r2SCAN predicts that CaY4Se5 (I4/m) has a Bader partial charge averaged over Ca sites of 1.41 e, a Bader partial charge averaged over Y sites of 1.70 e and a Bader partial charge averaged over Se sites of -1.65 e.
r2SCAN+rVV10 predicts that HgCdS2 (I-42d) has a Bader partial charge averaged over Hg sites of 0.59 e, a Bader partial charge averaged over Cd sites of 0.93 e and a Bader partial charge averaged over S sites of -0.76 e.
r2SCAN+rVV10 gives RbH2Cl (Pmmn) a Bader partial charge averaged over Rb sites of 0.86 e, a Bader partial charge averaged over H sites of -0.01 e and a Bader partial charge averaged over Cl sites of -0.85 e.
r2SCAN+rVV10 gives AgBi2TeS3 (R-3m) a Bader partial charge averaged over Ag sites of 0.43 e, a Bader partial charge averaged over Bi sites of 1.23 e, a Bader partial charge averaged over Te sites of -0.33 e and a Bader partial charge averaged over S sites of -0.86 e.